| compound | space group | system | method | remark | result |
|---|---|---|---|---|---|
| BiSeO | No. 139 | F substituting for O, on 1 of 10 sublattice sites | DFT (PBEsol) | - | computed maximum bandgap in the neighbourhood of the Fermi energy 0.237 eV; computed energy gap between occupied and unoccupied states 0.000 eV |
| Sc₄BBi₂ (001) | No. 139 | thickness t = 15.0 Å | DFT (r2SCAN) | - | surface formation energy 0.53 J m⁻² |
| ZnZr₄Hf (110) | No. 123 | thickness t = 4.4 Å | BEEF-vdW | doubtful: it includes the strain energy of another functional's geometry | surface formation energy 1.53 J m⁻² |
| SnTa₄C₂As | No. 187 | W substituting for Ta (site 1 of 2), on 1 of 16 sublattice sites | DFT (PBEsol) | - | density of states within about 0.4 eV of the Fermi energy 0.402 states/eV per atom |
| r-Al₂Ti | - | Ni substituting for Ti, on 1 of 8 sublattice sites | DFT (LDA) | - | density of states within about 0.4 eV of the Fermi energy 0.479 states/eV per atom |
| WSTe | No. 44 | 2D form, 2-layer | HISS | - | average electron effective mass 0.41 m_e |
| CaAl2O4 | P21/m | Hf substituting for Al (site 2 of 2), 1 in 8 | DFT (r2SCAN) | - | ΔE_sub 3.05 eV |
| ZrAu | P4/nmm | (001) surface, 12.6 Å film | DFT (r2SCAN) | - | average nearest-neighbor distance ⟨d_NN⟩ 2.849 Å; z_max − z_min of the slab's atomic positions 10.57 Å; shortest interatomic distance 2.809 Å |
| NiCoRu₆W₈ | No. 65 | - | SevenNet-l3i5 (machine-learned potential) | - | Voigt–Reuss–Hill shear modulus 72.07 GPa; E_VRH 198.7 GPa; highest zone-center phonon frequency of the computed cell 215.5 cm⁻¹; W₄Ru₃Co–W₄Ru₃Ni mixing energy (I4/mmm endmembers as reference) -1.356 meV per atom; Hill-averaged Poisson ratio 0.379; speed of sound (longitudinal, polycrystalline) 4.871 km/s |
| AlCsC₂O₆ | No. 2 | - | DFT (PBEsol) | doubtful: it relaxed to a cell whose proportions differ from the given one's by over 8% | V/N 13.0 Å³/atom |
| Cu₂SrO₄ | No. 88 | Se substituting for O, on 1 of 16 sublattice sites | hybrid DFT (HSE06) | - | ΔE_sub 2.66 eV |
| Sc6S5 | C2/m | (110) surface, 15.5 Å film | DFT (PBEsol) | - | surface formation energy 1.28 J m⁻² |
| CuCo | No. 166 | - | MS-PBEl | - | density of states within about 0.4 eV of the Fermi energy 0.561 states/eV per atom; spin polarisation of the electronic states near the Fermi level -46.24 %; max. atomic spin moment m_s 1.791 Bohr magnetons |
| AlCd₂AgSe₄ | No. 121 | neutral interstitial Kr, 32-atom cell, chemical potentials of the pure elements | PET-MAD-S 1.6 (machine-learned potential) | - | E_f 2.87 eV |
| Cu₄AuCa | No. 216 | neutral missing Au atom, cell size N_atoms = 24 | DFT (r2SCAN) | - | density of states within about 0.4 eV of the Fermi energy 0.360 states/eV per atom |
| Ni₃Pt₅Fe₂ | No. 123 | - | DFT (r2SCAN) | - | V/N 13.4 Å³/atom |
| Al₂ScN₃ | No. 156 | - | DSH | - | computed maximum bandgap in the neighbourhood of the Fermi energy 5.040 eV; computed energy gap between occupied and unoccupied states 5.040 eV |
| SrLa2AlO | P4/mmm | neutral La interstitial, 30-atom cell, from the pure elements | DFT (r2SCAN) | - | E_f 2.92 eV |
| Sc₆P₂S₃O | No. 2 | Sb substituting for P, on 1 of 6 sublattice sites | PET-MAD-S 1.6 (machine-learned potential) | - | ΔE_sub 2.38 eV |
| AlNi₂Hf₂Sb | No. 122 | - | hybrid DFT (HSE06) | - | V/N 17.8 Å³/atom |
| ordered GaP₀.₄As₀.₆ | No. 44 | - | WC | doubtful: it includes the strain energy of another functional's geometry | E_form -0.33 eV atom⁻¹ |
| InAlTe3 | P21/c | (010) surface, 12.2 Å film | HSE12+SOC | - | electron affinity 4.36 eV |
| Pd2NiSn4 | R-3m | - | DFT (PBEsol) | - | C33 172.3 GPa; C44 52.72 GPa; Hill-averaged Poisson ratio 0.346; speed of sound (longitudinal, polycrystalline) 4.215 km/s; polycrystalline transverse sound velocity 2.046 km/s; θ_D from the mean sound velocity 252.6 K |
| Ga₇Cu₂Sr₃ (100) | No. 12 | thickness t = 13.7 Å | r2SCAN+rVV10 | doubtful | surface formation energy 0.92 J m⁻² |
| uranyl metaborate | - | Zn substituting for B in a sheet, on 1 of 6 sublattice sites | DFT (PBEsol) | doubtful | electron affinity 7.61 eV |
| InAuY (101̄0) | No. 189 | thickness t = 19.8 Å | r2SCAN+SOC | - | E_vac − E_F 3.53 eV |
| CoNiCu | P4/nmm | - | SCAN+rVV10 | - | magnetization M 0.78 Bohr magnetons per atom |
| Fe3Al | Fm-3m | Ge substituting for Al, 1 in 8 | DFT (PBEsol) | - | density of states within about 0.4 eV of the Fermi energy 1.008 states/eV per atom; spin polarisation of the electronic states near the Fermi level -17.84 %; max. atomic spin moment m_s 2.387 Bohr magnetons |
| Al₆Fe₅Mn (010) | No. 65 | thickness t = 6.1 Å | DFT (PBEsol) | - | surface formation energy 2.34 J m⁻² |
| BiLaTe | No. 129 | Se substituting for Te, on 1 of 8 sublattice sites | DFT (r2SCAN) | - | computed energy gap between occupied and unoccupied states 0.000 eV |
| AlMo₅Nb₆ | No. 71 | - | PET-MAD-S 1.6 (machine-learned potential) | - | Voigt–Reuss–Hill shear modulus 73.55 GPa; E_VRH 190.7 GPa; Hill-averaged Poisson ratio 0.296; speed of sound (longitudinal, polycrystalline) 5.391 km/s; polycrystalline transverse sound velocity 2.900 km/s; θ_D from the mean sound velocity 376.1 K |
| Ga2Al2N3As | P1 | Ge substituting for As (next to 1 Al and 3 Ga), 1 in 4 | DFT (PBEsol) | - | density of states within about 0.4 eV of the Fermi energy 0.056 states/eV per atom |